Computed values

At the r2SCAN level, AlLi2ON in R3m, no. 160 shows a magnetic moment of 0.00 μB/atom.

According to VASP (PBEsol, Makov-Payne), fourfold-coordinated O adjacent to Sn and La in Y2O3 at Δμ(O) = −2 eV has a depth of the first electron of 1.00 eV, a relaxation energy of the first electron of 1.15 eV and a correlation energy U of -0.503 eV.